Simulation summary

vdW-DF predicts that trigonal InAgAu₂Co (P3m1, no. 156) has a net magnetic moment of 0.24 μB/atom.
LDA+U predicts that tetragonal Fe₃GeO₄ (I4̄2m, no. 121) (at p = 3 GPa) (remark: not the ground state) has a net magnetic moment of 1.50 μB/atom.
r²SCAN+rVV10 gives Mo2FeB2 (P4/mbm) a net magnetic moment of 0.47 μB/atom.
DFT-PBEsol predicts that FeIn2S4 (I-4) (-1.5% biaxial strain in the (110) plane) has a net magnetic moment of 0.57 μB/atom.
DFT-PBEsol gives tetragonal AlNiCoNb (P4₂/mmc, no. 131) (remark: doubtful) a net magnetic moment of 0.24 μB/atom.
WC gives orthorhombic Al₂Hg₂FeMn₃ (Fmmm, no. 69) a net magnetic moment of 1.35 μB/atom.
MGGAC gives MoPF6 (R-3) a net magnetic moment of 0.38 μB/atom.
SOGGA predicts that tetragonal SnNiTl₂Te₄ (I4̄2m, no. 121) has a net magnetic moment of 0.00 μB/atom.
DFT-PBEsol predicts that hexagonal H₄CoNBr₃ (P6₃, no. 173) has a net magnetic moment of 0.33 μB/atom.
MVS gives cubic AuCr₂Se₄ (Fd3̄m, no. 227) (parallel spins) a net magnetic moment of 0.76 μB/atom.
MN15-L gives Mo2CrPdN (P4/mmm) (remark: doubtful) a net magnetic moment of 0.24 μB/atom.
r²SCAN+rVV10 gives trigonal Mo₃S₂Te₄ (P3m1, no. 156) (in the Sn₃S₂Te₄ lattice) a net magnetic moment of 0.67 μB/atom.
DFT (LDA) predicts that HfTiMoCo (P4mm) (remark: doubtful) has a net magnetic moment of 0.00 μB/atom.
DFT-PBEsol gives WCo5 (Cmmm) (+2.4% biaxial strain in the (001) plane) a net magnetic moment of 0.72 μB/atom.
hybrid DFT (HSE06) predicts that orthorhombic VBiSe₄ (Pnna, no. 52) (in the BiTaSe₄ lattice) has a net magnetic moment of 0.03 μB/atom.
mBEEF gives MnRu2PtNi4 (P4/mmm) (on the lattice of MnFe2PtNi4) (remark: doubtful) a net magnetic moment of 0.13 μB/atom.
DFT-PBEsol gives orthorhombic CeBaGe₂ (Cmcm, no. 63) a net magnetic moment of 0.25 μB/atom.
DFT (r2SCAN) gives Fe2Cu3Ge (P63/mmc) a net magnetic moment of 0.94 μB/atom.
DFT (r2SCAN) gives Fr2CuCl5 (P4/mmm) (+0.75% biaxial strain in the (001) plane) (remark: doubtful: the k-mesh, or the interpolation on it, may be too coarse) a net magnetic moment of 0.16 μB/atom.
DFT-PBEsol gives tetragonal FeTaTi₂ (I4/mmm, no. 139) a net magnetic moment of 0.03 μB/atom.
DFT-PBEsol predicts that tetragonal MoO₂ (+0.75% (110) biaxial strain) has a net magnetic moment of 0.63 μB/atom.
PBEsol+SOC gives cubic SnPu (Fm3̄m, no. 225) (remark: not the ground state) a net magnetic moment of 2.33 μB/atom.
DFT-PBEsol gives V3Ga (Pm-3n) (on the lattice of Mo3Ga) a net magnetic moment of 0.31 μB/atom.
HSEsol gives rhombohedral MnBO₃ (R3̄c, no. 167) (in the YbBO₃ lattice) a net magnetic moment of 0.80 μB/atom.
MVS predicts that tetragonal Fe₃B (I4̄2m, no. 121) (under biaxial strain of -3.6% in the (100) plane, other dimensions fixed) has a net magnetic moment of 1.67 μB/atom.
Experiment gives unstrained CuGdSi (AlB2 type, P6/mmm) a saturation moment per atom of 2.3 μB. DFT (r2SCAN) predicts that hexagonal CuGdSi (P6₃/mmc, no. 194) (-1.5% (101̄0) biaxial strain) has a net magnetic moment of 2.36 μB/atom.
DFT-PBEsol gives tetragonal SnNiCo₂ (P4/mmm, no. 123) a net magnetic moment of 0.53 μB/atom.
hybrid DFT (HSE06) predicts that monoclinic PtSn₂VS₈ (P2/m, no. 10) (-3.6% axial strain in the [100] direction) (remark: doubtful: the cells may be in different spin or electronic states, so their differences needn't come from the stated change) has a net magnetic moment of 0.08 μB/atom.
vdW-DF-C09 gives monoclinic TiRbSe₂ (C2/c, no. 15) a net magnetic moment of 0.25 μB/atom.
r²SCAN+rVV10 predicts that monoclinic FeI₃ (C2/m, no. 12) has a net magnetic moment of 1.25 μB/atom.
DFT (LDA) gives trigonal VNb₃S₆Se₂ (P3m1, no. 156) a net magnetic moment of 0.07 μB/atom.
DFT (r2SCAN) gives orthorhombic Ni₃PtFe (Imm2, no. 44) a net magnetic moment of 1.13 μB/atom.